Calculations on C13H12AgN3O3 [P-1] with r²SCAN+rVV10 yield a stiffness coefficient c11 of 16.0 GPa, a stiffness coefficient c12 of 14.6 GPa, a stiffness coefficient c13 of 13.7 GPa, a stiffness coefficient c22 of 33.1 GPa, a stiffness coefficient c23 of 27.4 GPa and a stiffness coefficient c33 of 51.4 GPa.

With r²SCAN, we obtain for NaPtF6 [P312] an E above hull of 0.0 meV/atom, an E_coh per atom of 3.37 eV atom⁻¹, a theoretical density of 4.81 g/cc and a formation enthalpy with spin-orbit coupling of -1.911 eV atom⁻¹.

With r²SCAN+rVV10, we obtain for Ca2Rb2SbP [P4mm] a VB1–VB2 splitting of 0.00 eV.

With r²SCAN+rVV10, we obtain for GaAgI3Br [P1] a number of 4d electrons per silver atom in filled states of 9.9, an Ag 4d-band center vs. VBM (occupied states) of -2.46 eV, a number of 4s electrons per gallium atom in filled states of 1.1, a Ga 4s-band center vs. VBM (occupied states) of -7.09 eV, a number of 4p electrons per gallium atom in filled states of 1.8 and a number of 5p electrons per iodine atom in filled states of 5.2.

Calculations on YLiGe2O6 [C2/c] with r²SCAN yield an avg. Bader charge (Li) of 0.91 e, an avg. Bader charge (Y) of 2.28 e, an avg. Bader charge (Ge) of 2.50 e and an avg. Bader charge (O) of -1.36 e.

With r²SCAN, we obtain for Al8GaAu4La [I4/mmm] a number of 5d electrons per lanthanum atom in filled states of 2.2, an E_F-referenced center of mass of the occupied La 5d partial DOS of -2.51 eV, a number of 4f electrons per lanthanum atom in filled states of 0.2, an E_F-referenced center of mass of the occupied La 4f partial DOS of -1.72 eV, a number of 5d electrons per gold atom in filled states of 9.5 and an E_F-referenced center of mass of the occupied Au 5d partial DOS of -6.15 eV.

Calculations on CmHI2 [R3m] with r²SCAN+rVV10 shifted to the HSE06 gap yield an optical absorption edge at 1 μm⁻¹ (direct transitions only) of 3.90 eV, a theoretical E_onset − E_g of 0.18 eV, an optical absorption edge at 10 μm⁻¹ (direct transitions only) of 4.36 eV, an α_dir(589 nm) of 0.00 per μm and a maximum theoretical PV efficiency for a 0.5-micrometer-thick absorber (direct absorption only) of 0.1 %.

Calculations on Nb3ZnBa4O12 [Im-3m] with r²SCAN yield a magnetic moment of 0.05 μ_B/atom.